Computed values

r2SCAN+rVV10 run on Si(001)-(2×1)-H surface with the in-plane lattice strained −3.0% from its unstrained value, reaction Ge (second layer) + Si (top layer) → Ge (top layer) + Si (second layer) (direct exchange between the top two layers; the two bonded atoms swap places directly, with no adatom or vacancy to help), 2.22 nm² surface cell (remark: not checked against measurements) finished: energy barrier = 3.37 eV, reverse barrier = 3.28 eV
r2SCAN+rVV10 run on OH-terminated α-cristobalite SiO2(101), 4.9 single SiOH/nm², reaction O-MoCl2(OH)2* + H2O → O-MoCl(OH)3* + HCl (co-reactant's ligand exchange; following O-H* + MoCl5 → O-MoCl4* + HCl and then O-MoCl4* + H2O → O-MoCl3(OH)* + HCl and then O-MoCl3(OH)* + H2O → O-MoCl2(OH)2* + HCl; the grafted Mo is bonded to one O of the surface), 1.63 nm² surface cell (remark: this method missed its lab check on barriers; a lower path may exist; other bonds change too) finished: activation energy from the adsorbed state = 0.73 eV, ΔETS with reactants at infinite separation as reference = -0.13 eV, barrier for the back reaction out of an intermediate = 0.46 eV, overall reaction barrier, maximum energy rise from any state to a subsequent state, including product desorption = 1.08 eV
optB88-vdW//r2SCAN+rVV10 run on bare W(110) slab, reaction Mo(C6H6)2 → C12H11Mo* + H* (by C-H scission) at a full inhibitor layer of butanethiol (bound by BuSH → C4H9* + S* + ½ H2; 2.7 per nm²), 1.48 nm² supercell (remark: not checked against measurements; from a constrained structure, not a true saddle; the inhibitors move aside, over an unknown barrier; the top may be a constrained point on the way into the layer; the true top may be higher) finished: activation barrier from the adsorbed state = 1.77 eV
rev-vdW-DF2//r2SCAN+rVV10 run on biaxially strained (−1.5%) clean Si(001)-(2×1), reaction SiH3CH3(g) → SiH2CH3* + H* (dissociative adsorption) at the two atoms of one dimer (bare Si and bare Si), 2.29 nm² surface cell (remark: r2SCAN+rVV10 missed its lab check on barriers) finished: activation energy from the adsorbed state = 0.36 eV, ΔETS with reactants at infinite separation as reference = -0.16 eV, reverse barrier = 1.94 eV